{"formula": "o-HfO₂", "sg": "Pca2₁, no. 29", "case": "tungsten substitutional on hafnium (WHf), charge 0, spin 1, about C1 symmetry, nucleus: O with 1 W at 2.09 Å and 3 Hf at 2.13 to 2.25 Å, 2.09 Å from the atom with the most spin", "xc": "r2SCAN on HSE06 geometries", "remark": "the electron may be partly the host's own; in a test radical the isotropic part was over 25% off the all-electron value", "isotropic ¹⁷O hyperfine coupling a [MHz]": -2.33, "axial ¹⁷O hyperfine coupling b (A∥ = a + 2b) [MHz]": 2.31}
{"formula": "hexagonal La2O3", "sg": "P-3m1", "case": "Hf on La's site next to a vacancy of O, charge -2, spin 3/2, on the O site with 4 La at a mean 2.39 Å, about C3v symmetry, nucleus: O with 4 La at 2.35 to 2.42 Å, 2.39 Å from the atom with the most spin, mean of 6 alike", "xc": "HSE06", "remark": "the ground state is unsure", "isotropic ¹⁷O hyperfine coupling a [MHz]": -0.51, "axial ¹⁷O hyperfine coupling b (A∥ = a + 2b) [MHz]": -0.71, "quadrupole coupling eQVzz/h of ¹⁷O [MHz]": 0.63, "field-gradient asymmetry η": 0.32, "net spin on the atom (in its Voronoi cell) [electrons]": 0.050, "net p spin on the atom (in its PAW sphere) [electrons]": 0.010}
{"formula": "monoclinic O₂Zr", "case": "tantalum–germanium complex (TaZr–GeZr), charge 0, spin 1/2, about C1 symmetry, nucleus: O with 3 Zr at 2.10 to 2.22 Å, 2.42 Å from the atom with the most spin", "xc": "r2SCAN on HSE06 geometries", "remark": "this charge is never the stable one; in a test radical the isotropic part was over 25% off the all-electron value", "isotropic ¹⁷O hyperfine coupling a [MHz]": -41.2, "axial ¹⁷O hyperfine coupling b (A∥ = a + 2b) [MHz]": -8.85}
{"formula": "α-Al2O3", "sg": "R-3c", "case": "Cl on O's site next to Zr on Al's site, charge +1, spin 1/2, about C1 symmetry, nucleus: O with 3 Al at 1.83 to 1.95 Å and 1 Zr at 2.09 Å, 2.09 Å from the atom with the most spin", "xc": "PBEsol on HSE06 geometries", "isotropic ¹⁷O hyperfine coupling a [MHz]": -3.65, "axial ¹⁷O hyperfine coupling b (A∥ = a + 2b) [MHz]": -5.81, "quadrupole coupling eQVzz/h of ¹⁷O [MHz]": -2.45, "net spin on the atom (in its Voronoi cell) [electrons]": 0.062}
{"formula": "bixbyite In2O3", "sg": "Ia-3", "case": "interstitial N, charge +2, spin 1/2, about C1 symmetry, nucleus: O with 1 N at 1.34 Å and 2 In at 2.21 to 2.27 Å, 1.34 Å from the atom with the most spin", "xc": "DD-PBE0 on HSE06 geometries", "isotropic ¹⁷O hyperfine coupling a [MHz]": -14.2, "axial ¹⁷O hyperfine coupling b (A∥ = a + 2b) [MHz]": -26.6, "quadrupole coupling eQVzz/h of ¹⁷O [MHz]": -10.9, "net spin on the atom (in its Voronoi cell) [electrons]": 0.141}
{"formula": "ordered Hf₀.₅Zr₀.₅O₂", "sg": "Pc, no. 7", "case": "tungsten–fluorine complex (WHf–FO), polar orthorhombic phase, Hf and Zr in alternate (001) planes, charge -1, spin 1, on the O site with 2 Hf and 1 Zr at a mean 2.11 Å, about C1 symmetry, nucleus: O with 2 Zr at 2.13 to 2.25 Å, 1 W at 2.15 Å and 1 Hf at 2.21 Å, 2.15 Å from the atom with the most spin", "xc": "r2SCAN on HSE06 geometries", "remark": "in a test radical the isotropic part was over 25% off the all-electron value", "isotropic ¹⁷O hyperfine coupling a [MHz]": -7.25, "axial ¹⁷O hyperfine coupling b (A∥ = a + 2b) [MHz]": 2.31}
{"formula": "low quartz (O₂Si)", "case": "cadmium substitutional on silicon (CdSi), charge +2, spin 2, about C2 symmetry, nucleus: O with 1 Si at 1.68 Å and 1 Cd at 2.13 Å, with the most spin, mean of 4 alike", "xc": "DD-PBE0 on HSE06 geometries", "remark": "a lower, rearranged state exists; the ground state is unsure", "isotropic ¹⁷O hyperfine coupling a [MHz]": -15.3, "axial ¹⁷O hyperfine coupling b (A∥ = a + 2b) [MHz]": -33.9, "quadrupole coupling eQVzz/h of ¹⁷O [MHz]": -14.8, "net spin on the atom (in its Voronoi cell) [electrons]": 0.921}
{"formula": "MgO", "sg": "Fm3̄m, no. 225", "case": "boron–aluminum complex (BMg–AlMg), charge +1, spin 1/2, about Cs symmetry, nucleus: O with 1 B at 1.53 Å and 5 Mg at 2.09 to 2.38 Å, 1.53 Å from the atom with the most spin", "xc": "PBEsol on HSE06 geometries", "isotropic ¹⁷O hyperfine coupling a [MHz]": -71.7, "axial ¹⁷O hyperfine coupling b (A∥ = a + 2b) [MHz]": -4.65, "quadrupole coupling eQVzz/h of ¹⁷O [MHz]": -4.25, "net spin on the atom (in its Voronoi cell) [electrons]": 0.039}
{"formula": "zincite (OZn)", "case": "sulfur–nitrogen complex (SO–NO), charge 0, spin 1/2, about Cs symmetry, nucleus: O with 4 Zn at 1.96 to 1.98 Å, 6.26 Å from the atom with the most spin, mean of 2 alike", "xc": "PBEsol on HSE06 geometries", "isotropic ¹⁷O hyperfine coupling a [MHz]": -1.73, "axial ¹⁷O hyperfine coupling b (A∥ = a + 2b) [MHz]": -2.20, "quadrupole coupling eQVzz/h of ¹⁷O [MHz]": -0.66, "net spin on the atom (in its Voronoi cell) [electrons]": 0.013}
{"formula": "β-Ga2O3", "sg": "C2/m", "case": "Hf on Ga's site next to interstitial O, charge 0, spin 1/2, on the Ga site with 6 O at a mean 2.00 Å, about C1 symmetry, nucleus: O with 2 Ga at 1.86 to 1.92 Å, 1 Hf at 2.05 Å and 1 O at 2.05 Å, 2.05 Å from the atom with the most spin", "xc": "PBEsol on HSE06 geometries", "remark": "this charge is never the stable one", "isotropic ¹⁷O hyperfine coupling a [MHz]": -35.5, "axial ¹⁷O hyperfine coupling b (A∥ = a + 2b) [MHz]": -46.6, "quadrupole coupling eQVzz/h of ¹⁷O [MHz]": -2.46, "net spin on the atom (in its Voronoi cell) [electrons]": 0.271}
{"formula": "cubic O₃Y₂", "sg": "Ia3̄, no. 206", "case": "silicon–nitrogen complex (SiY–NO), charge +3, spin 1/2, on the Y site with 6 O at a mean 2.28 Å, about C1 symmetry, nucleus: O with 1 N at 1.38 Å and 3 Y at 2.30 to 2.55 Å, 1.38 Å from the atom with the most spin", "xc": "DD-PBE0 on HSE06 geometries", "isotropic ¹⁷O hyperfine coupling a [MHz]": -20.3, "axial ¹⁷O hyperfine coupling b (A∥ = a + 2b) [MHz]": -35.4, "quadrupole coupling eQVzz/h of ¹⁷O [MHz]": -11.9, "net spin on the atom (in its Voronoi cell) [electrons]": 0.192}
{"formula": "HfO₄Si", "sg": "I4₁/amd, no. 141", "case": "nitrogen–aluminum complex (NO–AlSi), charge +3, spin 1/2, about C1 symmetry, nucleus: O with 1 Si at 1.63 Å and 2 Hf at 2.11 to 2.33 Å, 2.85 Å from the atom with the most spin", "xc": "r2SCAN on HSE06 geometries", "remark": "in a test radical the isotropic part was over 25% off the all-electron value", "isotropic ¹⁷O hyperfine coupling a [MHz]": -4.75, "axial ¹⁷O hyperfine coupling b (A∥ = a + 2b) [MHz]": -2.06}